Computed values

Formula, Space group, Case, Functional, Substitution energy [eV]
La4SnSe3, #139, "titanium incorporated on the tin sublattice (Ti_Sn), 1 in 4", PBEsol, 4.07
TaCoAl5, #123, "palladium incorporated on the cobalt sublattice (Pd_Co), 1 in 4", PET-OMat-S (machine-learned potential), 0.05
Cd3STe2, P1, "I substituting for Te (site 1 of 4), 1 in 8", PET-OMAD-S (machine-learned potential), 0.01
InSb2S4F, -, "magnesium incorporated on the antimony sublattice (Mg_Sb) (5-fold site) in a sheet, 1 in 8", HSE06, -1.38